Computed values

## MgTi$_{5}$Co$_{4}$ (No. 123)
r2SCAN meta-GGA results
nearest neighbours (Ti–Co): 2.56 Å
nearest neighbours (Mg–Mg): 2.98 Å

## Sr$_{3}$LuIrO$_{6}$ (No. 167)
r2SCAN meta-GGA results
electron mass (in the ab plane): 0.88 m_e
electron mass (along c): 0.60 m_e

## CaRh$_{3}$C (No. 221)
r2SCAN meta-GGA results
mean Bader charge (Ca): 1.32 e
mean Bader charge (Rh): -0.17 e
mean Bader charge (C): -0.82 e

## TaMo$_{5}$ (No. 65)
r2SCAN meta-GGA results
permittivity at 633 nm (ε1): -0.88
permittivity at 633 nm (ε2): 29

## B$_{2}$O$_{3}$ (No. 167)
r²SCAN+rVV10 results
electron density of states mass: 0.74 m_e
effective density of conduction states at 300 K: 1.6e+19 per cm³
distance to the next conduction band: 1.65 eV
hole mass: 1.9 m_e
hole density of states mass: 11 m_e
effective density of valence states at 300 K: 8.7e+20 per cm³

## TlOsO$_{4}$ (No. 88)
r2SCAN meta-GGA results
volume: 18 Å³/atom

## AgAuO$_{2}$ (No. 98)
r2SCAN meta-GGA results
electrons per atom (filled shells, Ag 4d): 9.7
band centre from the Fermi level (filled shells, Ag 4d): -3.05 eV
electrons per atom (filled shells, Au 5d): 8.9
band centre from the Fermi level (filled shells, Au 5d): -4.68 eV
electrons per atom (filled shells, O 2p): 4.9
band centre from the Fermi level (filled shells, O 2p): -4.57 eV

## Sr2SbI (R-3m)
HSE06 hybrid DFT results
calculated least direct gap: 2.01 eV
calculated band gap with spin-orbit coupling: 1.52 eV
calculated least direct gap with spin-orbit coupling: 1.86 eV

## Ba$_{3}$Zn$_{4}$Sn$_{4}$ (No. 71)
r2SCAN meta-GGA results
electrons per atom (filled shells, Sn 5p): 4.0
band centre from the Fermi level (filled shells, Sn 5p): -2.20 eV

## TiV$_{2}$Fe$_{3}$ (No. 123)
r2SCAN meta-GGA results
states at the Fermi level per eV per atom of its element (Ti 3d): 0.51
states at the Fermi level per eV per atom of its element (V 3d): 0.65
states at the Fermi level per eV per atom of its element (Fe 3d): 0.61

## Ag$_{8}$OF$_{6}$ (No. 148)
r2SCAN meta-GGA results
mean Bader basin volume (Ag): 17.4 Å³
mean Bader basin volume (O): 10.1 Å³
mean Bader basin volume (F): 12.5 Å³

## Cs2MgCd2Se4 (C2/m)
r²SCAN+rVV10 results
volume: 30 Å³/atom

## Y$_{2}$Ni$_{3}$GaSi$_{4}$ (No. 115)
r2SCAN meta-GGA results
nearest neighbours (Ni–Si): 2.27 Å
nearest neighbours (Ga–Si): 2.44 Å
nearest neighbours (Y–Si): 2.99 Å

## Ni2Ga2Si (P-3m1)
r2SCAN meta-GGA results
unscreened plasma energy of free electrons: 5.56 eV
least unscreened plasma energy over polarisations: 4.43 eV
lowest plasmon: 17.34 eV
sunlight absorbed by an opaque piece: 45 %
daylight through a 10 nm film: 26 %
width of hyperbolic range: 0.00 eV

## Ag$_{2}$SnSe$_{3}$ (No. 43)
HSE06 hybrid DFT results
calculated least direct gap: 1.14 eV
calculated band gap with spin-orbit coupling: 0.88 eV
calculated least direct gap with spin-orbit coupling: 1.13 eV
lab value: Ag2SnSe3 (phase not stated): band gap = 0.81 eV (293 K, photoelectric gap, photoconductivity)

## Ho$_{6}$NpO$_{12}$ (No. 148)
r2SCAN meta-GGA results
distance to the next valence band of its spin: 0.36 eV
distance to the valence top of the other spin: 0.38 eV